Computed values

At the PET-OMat-S (machine-learned potential) level, neutral interstitial H in WSiC2 (P6_3mc) (32-atom cell, from the pure elements) shows an E_f of -0.14 eV.
According to PBEsol, a neutral Mo antisite on the Se site (next to 1 Mo and 2 W) in ordered W0.75Mo0.25S1.25Se0.75 (Pm) (24-atom cell, from the pure elements) (remark: doubtful: it includes the strain energy of another functional's geometry) has an E_f of 5.08 eV.